{"formula": "KLaTi2O6", "sg": "Amm2", "xc": "PET-OMAD-S (machine-learned potential)", "volume [A^3/atom]": 12}